DFT results

r²SCAN+rVV10 run on Y2ZrO4F2 (P-3m1) finished: bulk modulus K = 173 GPa
r²SCAN+U run on barium manganese titanium oxide (BaMn₃Ti₁₈O₃₈) (R-3) finished: bulk modulus K = 178 GPa
r2SCAN run on V6CrIr (I4/mmm) finished: bulk modulus K = 198 GPa
r2SCAN run on CuGe₂N₃ (Cmc2₁) finished: bulk modulus K = 132 GPa
r²SCAN+U run on KGdZn₆Ni₁₂O₃₂ (Cm) finished: bulk modulus K = 153 GPa
PBEsol run on Pd₂HfGa intermetallic (P6₃/mmc) finished: bulk modulus K = 171 GPa
r2SCAN run on sodium ruthenium iridium germanide (Na₄RuIr₃Ge₄) (P-4m2) finished: bulk modulus K = 53 GPa
r2SCAN run on HfZrO4 (P2/c) finished: bulk modulus K = 190 GPa
r2SCAN run on dysprosium zinc gallium oxide (Dy₂ZnGa₂O₇) (Pnnm) finished: bulk modulus K = 169 GPa
PBEsol run on lanthanum scandium germanide (LaScGe₃) (P6₃/mmc) finished: bulk modulus K = 82 GPa
r2SCAN run on calcium lanthanum platinum arsenide (CaLa₂Pt₃As₃) (R-3c) finished: bulk modulus K = 103 GPa
r2SCAN run on calcium beryllium nitride (CaBe₂N₂) (I4/mcm) finished: bulk modulus K = 121 GPa
r2SCAN run on MgZr₂Cu₂ intermetallic (P4/mbm) finished: bulk modulus K = 106 GPa
r2SCAN run on titanium oxide (TiO₂) (Pbcn) finished: bulk modulus K = 222 GPa; vs experimental value: TiO2 (rutile, P42/mnm): bulk modulus 216 GPa
r2SCAN run on lithium indium fluoride (LiInF₄) (Pbcn) finished: bulk modulus K = 73 GPa
r2SCAN run on GeSi₃₅C₃₆ (P3m1) finished: bulk modulus K = 225 GPa
PBEsol run on Ba31YO31N (C2/m) finished: bulk modulus K = 75 GPa
PBEsol run on nickel gallium silicide (Ni₃GaSi₅) (Imm2) finished: bulk modulus K = 157 GPa
r²SCAN+rVV10 run on Cu₂HgTeI₂ (P3₁) finished: bulk modulus K = 36 GPa
r2SCAN run on scandium hafnium nitride (Sc₈Hf₂N₉) (P-1) finished: bulk modulus K = 200 GPa
r2SCAN run on HfCo2B2 (I4/mmm) finished: bulk modulus K = 262 GPa
r2SCAN run on Ag₇MnTiV₇O₈F₃₂ (P1) finished: bulk modulus K = 36 GPa
PBEsol run on Al (P4₁32) finished: bulk modulus K = 75 GPa; vs experimental value: Al (Fm-3m): bulk modulus 75 GPa (293 K)
r²SCAN+U run on CaNdNiTaO₆ (Pc) finished: bulk modulus K = 169 GPa